First-principles data

Formula	Case	Functional	Remark	W 6s share of the extra electron's orbital in the relaxed anion [%]	W 5d share of the extra electron's orbital in the relaxed anion [%]	Root-mean-square radius of the extra electron's orbital in the relaxed anion [Å]
gaseous WOCl	name: chlorooxotungsten	ωB97M-V//ωB97X-D3(BJ)	a ground state's spin is unsure	66	26	2.0